Computed values

[r2SCAN+rVV10] amorphous Si3N4 with surface densities of 4.3 NH2 and 4.3 NH per nm², reaction N-H* + MoCl5 → N-MoCl4* + HCl at a full inhibitor layer of butylamine (bound by BuNH2 → C4H11N*; 1.7 per nm²), lateral cell area: 1.16 nm² (remark: not checked against measurements; its edge-sharing tetrahedra may be unusually reactive; one patch of a glass that a learned potential made; the slab has a lower form): reaction energy from the separated reactants to the adsorbed products = -1.90 eV
[r2SCAN+rVV10] (2×1)-reconstructed Si(100) surface with each dimer atom capped by a single F, etch step (*Si)2(*SiF)SiF + HCl(g) → (*Si)2SiClF + *SiHF (HCl breaking the Si-Si dimer bond), periodic slab with a lateral area of 1.18 nm² (remark: its k-points omit Γ, so the gap may be too wide): computed band gap of the thin slab before the reaction step, including surface states = 1.43 eV, computed HOMO–LUMO gap of the thin slab at the transition state, including surface states = 1.51 eV, computed energy gap E_g of the thin slab with its surface states after reaction, before product desorption = 1.47 eV
[LAK on r2SCAN geometries] amorphous InGaZnO4, Zn atom (bonded to 5 O; 3.02 Å from the defect) at an O vacancy (charge 0; the missing O was bonded to 3 In and 1 Zn; nearest metals Zn at 1.6 Å, In at 2.0 Å, In at 2.3 Å, In at 2.5 Å and Zn at 3.0 Å) (remark: such values missed their lab check; a learned potential made the glass): C_Q(⁶⁷Zn) = 19.8 MHz
[r²SCAN] amorphous In2O3, O atom (bonded to 4 In; 3.47 Å from the defect) at an O vacancy holding two H (charge +2; as one H on metal and a hydroxyl; the missing O was bonded to 4 In; nearest metals In at 2.0 Å, In at 2.3 Å, In at 2.4 Å, In at 3.0 Å and In at 3.7 Å) (remark: such values missed their lab check; a learned potential made the glass; the sign means little, as η is near 1): nuclear quadrupole coupling constant C_Q of ¹⁷O = -2.27 MHz, EFG asymmetry parameter η = 0.91
[TASK on r2SCAN geometries] R3m-phase InGaZnO4 doped on the Ga site at W/(W + Ga) = 11.1 at.% (1.4×10²¹ W atoms/cm³), host crystal with unmixed Ga and Zn layers at its undoped r2SCAN lattice constants, regularly spaced neutral dopants on sites with mirror symmetry only, without spin-orbit effects (remark: not checked against measurements; another form is close in energy, and other methods may prefer it; one dopant per cell can't show mixed charge states): free-electron count per dopant = 1
[r²SCAN] D513 Ni2Al3(11-20) / 4 atomic planes of hcp Ru(0001) / D513 Ni2Al3(11-20) junction, layers given from bottom to top, coincidence supercell of 2:11:2 surface cells, strain ≤ 3%, close-packed directions rotated by 2° then 2° from one crystal to the next (remark: an idealized interface): net QTAIM charge per unit area of the lower Ni2Al3 = 5.9 e/nm², areal Bader charge density of the Ru = -11.7 e/nm², net charge per unit area of the upper Ni2Al3 from Bader analysis = 5.9 e/nm²
[RPBE//r2SCAN+rVV10] bare rutile TiO2(110), ligand transfer O* + NbF5 → O-NbF4* + F*, which hands F to a top Ti atom (originally bonded to 5 O), 1.15 nm² cell (remark: not checked against measurements; a higher saddle may lie on the way; sensitive to the slab's thickness): activation energy E_a, referenced to the adsorbed state = -0.06 eV, ΔE_TS (relative to the separated reactants) = -0.02 eV, reverse activation energy = 0.26 eV, overall barrier (largest rise from any state to a later one) = 0.04 eV
[scalar-relativistic ωB97M-V] free pair of neutral silver and cesium atoms, lowest electronic state found, relative to the separated-atom limit (remark: not checked against measurements): energy relative to the separated atoms at R = 0.35 Å = 9400.5 eV, energy relative to the separated atoms at R = 0.4 Å = 6549.2 eV, energy relative to the separated atoms at R = 0.45 Å = 4744.0 eV, energy relative to the separated atoms at R = 0.5 Å = 3513.5 eV, energy relative to the separated atoms at R = 0.6 Å = 1982.9 eV, energy relative to the separated atoms at R = 0.7 Å = 1158.2 eV
[r2SCAN+rVV10//rev-vdW-DF2] tungsten silicide (WSi2) (I4/mmm), (101) slab, outer planes as cut: W/Si/Si/W at depths of 0.0/1.0/2.0/3.0 Å, axes: 3.2 × 3.2 × 7.9 Å (remark: not checked against measurements): specific surface energy (at mid-range chemical potentials) = 4.53 J/m^2
[HSE] zinc-blende SiGe, interstitial Cu (Cu_i), an ordered alloy, charge 0, spin 1/2, about Td symmetry, nucleus: Si with 4 Ge at 2.40 Å, 7.21 Å from the atom with the most spin, mean of 4 alike (remark: probably depends on the cell's size): Voronoi atomic spin population ρ = 0.003 electrons, s-orbital spin population in the atom's PAW sphere = 0.001 electrons
[harmonic transition-state theory on r2SCAN+rVV10//rev-vdW-DF2] SiFI2* decomposition to SiI2* + F* on the Si termination of C49-TiSi2(021) in the a < c < b cell setting (remark: the same calculation in rev-vdW-DF2 missed its lab check on barriers; an adsorbate has partly split; the surface itself rearranges; only an estimate, as no saddle converged): lg(k_rev/s⁻¹) at 300 °C, site-normalised, unit coverages = 4.7
[ωB97M-V//ωB97X-D3(BJ)] InF2 + Cl⁺ dissociation channel of isolated InF2Cl⁺ (remark: not checked against measurements): dissociation energy at 0 K = 4.87 eV
[LAK ΔSCF on r2SCAN geometries] amorphous oxide with a metal composition of In:Ga:Zn = 2:2:1, O atom (neighbours Ga at 1.78 Å (which has 4 O), Zn at 2.00 Å (5 O), In at 2.08 Å (6 O); 3.02 Å from the defect) at interstitial H (charge -1; as H on metal; nearest metals Ga at 1.6 Å, Ga at 2.4 Å, Zn at 2.5 Å, Zn at 3.0 Å and In at 3.5 Å) (remark: not checked against measurements; a learned potential made the glass; usually not the lowest form at this charge; includes a lasting rearrangement of the glass; without the cell's charged background, about 0.2 eV higher per unit of positive charge): core-electron binding energy shift ΔCEBE of O 1s from the O mean in the defect-free film = -0.58 eV
[r²SCAN] amorphous oxide with a metal composition of In:Ga:Zn = 3:1:2, O atom (bonded to 2 In, 1 Ga and 1 Zn; to 1 In, 1 Ga and 1 Zn without the defect; 3.13 Å from the defect) at an O vacancy (charge +2; the missing O was bonded to 4 In; nearest metals In at 2.0 Å, In at 2.3 Å, In at 2.4 Å, In at 2.4 Å and Ga at 3.3 Å) (remark: such values missed their lab check; a learned potential made the glass; includes a lasting rearrangement of the glass; the sign means little, as η is near 1): nuclear quadrupole coupling constant C_Q of ¹⁷O = -2.36 MHz, EFG asymmetry parameter η = 0.94
[r²SCAN] barium-doped Hf0.5Zr0.5O2 in the polar Pca2_1 phase, Ba on 3.12% of cation sites with compensating V_O on 1.56% of O sites, ε_biax = +3%, (111) film, one Zr16Hf15BaO63 SQS, monodomain, axes: 1 long, 3 along P (P = 0 in fluorite) (remark: not checked against measurements): elastic stiffness coefficient c11 (Voigt notation) = 76 GPa, elastic stiffness coefficient c22 (Voigt notation) = 307 GPa, elastic stiffness coefficient c33 (Voigt notation) = 305 GPa, elastic stiffness coefficient c23 (Voigt notation) = 68 GPa, elastic stiffness coefficient c13 (Voigt notation) = -22 GPa, elastic stiffness coefficient c12 (Voigt notation) = 6 GPa
[scalar-relativistic MP2] free pair of neutral chlorine and osmium atoms, lowest state identified, atoms colliding head-on, vs. initial relative kinetic energy (remark: not checked against measurements; lacks spin-orbit coupling, which matters here): distance of closest approach r_0 at E = 1 eV = 1.679 Å, distance of closest approach r_0 at E = 3 eV = 1.620 Å, distance of closest approach r_0 at E = 10 eV = 1.484 Å, distance of closest approach r_0 at E = 30 eV = 1.293 Å, distance of closest approach r_0 at E = 100 eV = 1.052 Å
[r²SCAN] amorphous In-Ga-Zn oxide (In:Ga:Zn = 1:3:2), O atom (bonded to 1 In, 1 Ga and 2 Zn; 2.59 Å from the defect) at an O vacancy holding one H (charge +1; as H on metal; the missing O was bonded to 1 In and 2 Ga; nearest metals Ga at 1.9 Å, Ga at 1.9 Å, In at 2.7 Å, Zn at 3.4 Å and In at 3.5 Å) (remark: such values missed their lab check; a learned potential made the glass): nuclear quadrupole coupling constant C_Q of ¹⁷O = 2.39 MHz, EFG asymmetry parameter η = 0.81
[HSE06 on r2SCAN+rVV10 geometries] lanthanum-doped AlN, hexagonal BN-like polymorph with planarity enforced, 8.33% cation-site doping, in-plane cell vectors of the wurtzite phase's (0001) plane scaled by -1% biaxial strain, one special quasi-random Al44La4N48 cell (remark: not checked against measurements): total energy difference with respect to the wurtzite-phase film = 498.9 meV per formula unit
[RPBE//rev-vdW-DF2] dissociation of Al(CH3CH(CH2)CH3)2(acac)* into Al(CH3CH(CH2)CH3)(acac)* and CH3CH(CH2)CH3* on Al/Ir-terminated IrAl(110), acac: acetylacetonate (remark: DFT didn't follow the whole path): energy of the activated complex relative to the reactant in the gas phase = 1.48 eV
[transition-state theory on optB88-vdW//r2SCAN+rVV10] clean molybdenum (110) surface, reaction Mo(PhEt)2 → Mo(PhEt)* + PhEt* (Mo(PhEt)2 = bis(ethylbenzene)molybdenum) at a full inhibitor layer of pyridine (bound by pyridine → C5H4N* + ½ H2; 4.6 per nm²), surface cell area 1.54 nm², p = 10 Pa (remark: not checked against measurements; a structure isn't fully relaxed; a surface atom is drawn up, over an unknown barrier; from a constrained structure, not a true saddle; with estimated vibrations): log10 of the first-order rate constant for reaction of the adsorbed species, in s⁻¹, at 250 °C = -51.1
[r2SCAN+rVV10] methylated a-SiO2 slab modeling SiOCH, bearing 2.8 Si-CH3 groups and 1.4 OH groups per nm², reaction O-H* + PH2(tBu) → O-PH(tBu)* + H2 (PH2(tBu) = (tert-butyl)phosphine), lateral cell area: 1.45 nm² (remark: one patch of a glass that a learned potential made; the slab may have a lower form): H-H separation at the saddle point (bond formed in the reaction) = 0.99 Å, d_TS(P–O) of the bond formed in the reaction = 2.07 Å, O–H separation at the saddle point for the bond that breaks = 1.23 Å, P–H separation at the saddle point for the bond that breaks = 1.77 Å, lower bound on ν_imag of the transition state = 1407 1/cm
[PBEsol ΔSCF on r2SCAN+rVV10 geometries] adsorbate-free Cu(111), O atom (bonded to C, and to Cu of the surface) of intact adsorbed MeCHO, coverage 1.14 × 10¹⁴ cm⁻² (remark: not checked against measurements): core-level O 1s binding-energy shift (relative to O bonded to C in gaseous MeCHO, after adding the adsorbate-free surface's work function) = -1.85 eV
[scalar-relativistic r2SCAN] free pair of neutral helium and tungsten atoms, lowest-lying state found, taken as positive with the positive pole at W: dipole moment at a separation of 2.4 Å = -0.87 D, dipole moment at a separation of 2.6 Å = -0.62 D, dipole moment at a separation of 2.8 Å = -0.43 D, dipole moment at a separation of 3 Å = -0.29 D
[ωB97M(2)//PBE0-D3(BJ)] the gas-phase reaction In(OiPr)3 → InH(OiPr)2 + Me2CO (remark: not checked against measurements): 298 K reaction enthalpy = 74.8 kJ mol⁻¹